{"compound": "Na3Bi2Cl9", "space_group": "P321", "method": "r2SCAN shifted to the HSE06 gap+SOC", "n(0)": 1.88, "electronic part of the relative permittivity (εel)": 3.53, "refractive index n (λ = 589 nm)": 1.97, "optical birefringence (λ → ∞)": 0.041, "birefringence at a wavelength of 589 nm": 0.049, "reciprocal dispersive power": 11}
{"compound": "rhombohedral BaHfB2O6", "space_group": "R-3, No. 148", "method": "r2SCAN shifted to the HSE06 gap", "n(0)": 1.75, "electronic part of the relative permittivity (εel)": 3.07, "refractive index n (λ = 589 nm)": 1.77, "optical birefringence (λ → ∞)": 0.075, "birefringence at a wavelength of 589 nm": 0.079, "reciprocal dispersive power": 58}
{"compound": "Y3ScS6", "space_group": "Pnnm", "method": "r2SCAN shifted to the HSE06 gap", "n(0)": 2.65, "electronic part of the relative permittivity (εel)": 7.05, "refractive index n (λ = 589 nm)": 2.88, "optical birefringence (λ → ∞)": 0.056, "birefringence at a wavelength of 589 nm": 0.052, "direct optical absorption onset E_onset at 1 μm⁻¹ [eV]": 1.95}
{"compound": "hexagonal Sr2NBr", "space_group": "P63/mmc, No. 194", "method": "r2SCAN+rVV10 shifted to the HSE06 gap", "n(0)": 2.11, "electronic part of the relative permittivity (εel)": 4.43, "refractive index n (λ = 589 nm)": 2.22, "optical birefringence (λ → ∞)": 0.026, "birefringence at a wavelength of 589 nm": 0.025, "reciprocal dispersive power": 12}
{"compound": "monoclinic CsCrUO6(OH)·H2O", "space_group": "P21/c, No. 14", "method": "r2SCAN shifted to the HSE06 gap", "n(0)": 1.83, "electronic part of the relative permittivity (εel)": 3.36, "refractive index n (λ = 589 nm)": 1.89, "optical birefringence (λ → ∞)": 0.029, "birefringence at a wavelength of 589 nm": 0.017, "reciprocal dispersive power": 19}
{"compound": "rhombohedral HoTlNa2I6", "space_group": "R3, No. 146", "method": "r2SCAN+rVV10 shifted to the HSE06 gap", "n(0)": 2.03, "electronic part of the relative permittivity (εel)": 4.10, "refractive index n (λ = 589 nm)": 2.11, "optical birefringence (λ → ∞)": 0.000, "birefringence at a wavelength of 589 nm": 0.002, "reciprocal dispersive power": 16}
{"compound": "Li3MnFeO6", "space_group": "C2", "method": "r2SCAN+U shifted to the HSE06 gap", "n(0)": 2.50, "electronic part of the relative permittivity (εel)": 6.23, "refractive index n (λ = 589 nm)": 2.77, "optical birefringence (λ → ∞)": 0.331, "birefringence at a wavelength of 589 nm": 0.460, "reciprocal dispersive power": 5.8}
{"compound": "chalcopyrite MgGeAs2", "method": "r2SCAN shifted to the HSE06 gap", "n(0)": 3.13, "electronic part of the relative permittivity (εel)": 9.77, "refractive index n (λ = 589 nm)": 3.90, "optical birefringence (λ → ∞)": 0.071, "birefringence at a wavelength of 589 nm": 0.185, "direct optical absorption onset E_onset at 1 μm⁻¹ [eV]": 1.71}
{"compound": "tetragonal CoCaF4", "space_group": "I4/mcm, No. 140", "method": "r2SCAN+U shifted to the HSE06 gap", "n(0)": 1.52, "electronic part of the relative permittivity (εel)": 2.31, "refractive index n (λ = 589 nm)": 1.53, "optical birefringence (λ → ∞)": 0.003, "birefringence at a wavelength of 589 nm": 0.003, "reciprocal dispersive power": 77}
{"compound": "monoclinic VScZnO4", "space_group": "C2/m, No. 12", "method": "r2SCAN+U shifted to the HSE06 gap", "n(0)": 2.03, "electronic part of the relative permittivity (εel)": 4.11, "refractive index n (λ = 589 nm)": 2.08, "optical birefringence (λ → ∞)": 0.034, "birefringence at a wavelength of 589 nm": 0.041, "reciprocal dispersive power": 24}
{"compound": "orthorhombic ScLi5Cl8", "space_group": "Cmmm, No. 65", "method": "r2SCAN shifted to the HSE06 gap", "n(0)": 1.72, "electronic part of the relative permittivity (εel)": 2.97, "refractive index n (λ = 589 nm)": 1.75, "optical birefringence (λ → ∞)": 0.012, "birefringence at a wavelength of 589 nm": 0.014, "reciprocal dispersive power": 41}
{"compound": "orthorhombic GaPoBr", "space_group": "Pnnm, No. 58", "method": "r2SCAN+rVV10 shifted to the HSE06 gap", "n(0)": 2.69, "electronic part of the relative permittivity (εel)": 7.26, "refractive index n (λ = 589 nm)": 3.13, "optical birefringence (λ → ∞)": 0.313, "birefringence at a wavelength of 589 nm": 0.764, "direct optical absorption onset E_onset at 1 μm⁻¹ [eV]": 2.09}